According to HSE06 on r²SCAN geometries, In2O3 (Ia-3) doped on In sites at an atomic ratio Si/(Si + In) = 6.25% (1.9×10²¹ cm⁻³) (neutral dopant in a periodic supercell, site coordinated by 6 O, undoped r2SCAN lattice parameters, site symmetry -3, without SOC) (remark: not checked against measurements; another form is close in energy, and other methods may prefer it) has an E_F − E_C of 1.748 eV.